Formula, Symmetry, System, Functional, Remark, Result
KNa2O(OH), I4mm, potassium vacancy defect, r2SCAN with HSE06 band edges, further charges may be stable, number of unpaired electrons in the 0 charge state 1; number of unpaired electrons in the -1 charge state 0.00
Mg3ZnO4, P-43m, nitrogen dopant on an oxygen site, r2SCAN with HSE06 band edges, -, number of unpaired electrons in the +2 charge state 1; number of unpaired electrons in the +1 charge state 2; number of unpaired electrons in the 0 charge state 1; number of unpaired electrons in the -1 charge state 0.00
Sr2AlNbO6, Fm-3m, Nb on Al's site, r2SCAN with HSE06 band edges, further charges may be stable, number of unpaired electrons in the +2 charge state 0.00; number of unpaired electrons in the +1 charge state 1; number of unpaired electrons in the 0 charge state 2; number of unpaired electrons in the -1 charge state 3
Zn2Ti3O8, P4332, aluminum dopant on a zinc site, r2SCAN with HSE06 band edges, further charges may be stable, number of unpaired electrons in the +1 charge state 0.00; number of unpaired electrons in the 0 charge state 1